Compound & System & Theory & Remark & Binding energy Eb of the hafnium 4f7/2 level with respect to the vacuum level of the surface without adsorbates (calibrated to one measured line) [eV] \\
\hline
aminated monoclinic HfO2(001), with 3.8 bridging NH2 and 3.8 bridging OH per nm² & surface Hf atom (bonded to 5 O and N, and to N of the adsorbate; 1.2 Å below the adsorbate-free surface's top heavy atom) beside intact adsorbed NH3, coverage 0.95 per nm² & r2SCAN ΔSCF on r2SCAN+rVV10 geometries & its lab check passed, but had no case like this; the surface is metastable, as it has a lower form; its calibration, in a metal, may not carry over; less sure for a transition metal in a compound & 20.62 \\